Calculated properties

1. In5P3Sb2 (Imm2), +3% biaxial strain in the (001) plane: PET-MAD-S 1.6 (machine-learned potential) strain energy Es 10.89 meV/atom, average in-plane stress (σxx + σyy)/2 (tensile > 0) 1.956 GPa
2. Ba2YFe3O8 (P4/mmm, tetragonal), (100) biaxial strain, ε = -2.25%: r2SCAN meta-GGA calculated band gap Eg 0.00 eV
3. RbK4AuAs2 (R-3m): MACE-MPA-0 (machine-learned potential) E_form -0.42 eV per atom
4. NiAs-type MgTe (P63/mmc), +1% uniaxial strain along [1-100]: MACE-MPA-0+D3(BJ) (machine-learned potential) strain energy Es 0.518 meV/atom, uniaxial stress (tension positive) 0.655 GPa
5. Cs2LiYI6 (Fm-3m, cubic), ε_[110] = -1%, uniaxial: HSE06 hybrid DFT calculated lowest direct band-gap energy E_dir 4.032 eV, strain energy Es 0.275 meV/atom, uniaxial stress (tension positive) -0.195 GPa
6. HgCd3Se3Te (P3m1, trigonal): Stillinger-Weber (force field) volume per atom 29.1 Å³ per atom
7. Zn4Sn2Te3Se3 (C2/m, monoclinic): AM05 (remark: doubtful: it includes the strain energy of another functional's geometry) E_form -0.29 eV per atom
8. Sr4PdCuZn2 (P-6, hexagonal): r2SCAN meta-GGA density 4.081 g/cc, mean nearest-neighbour distance 2.879 Å, a 7.574 Å, c lattice constant 16.00 Å